formula  case  method  remark  ¹⁷O NMR quadrupolar coupling parameter C_Q [MHz]  quadrupolar asymmetry
InGaZnO$_4$ (amorphous, quench rate = 3 K/ps)  O atom (bonded to 1 Ga and 3 Zn at 1.89 to 2.03 Å), quenched structure 4, no defects  r²SCAN  such values missed their lab check; a learned potential made the glass  1.84  0.30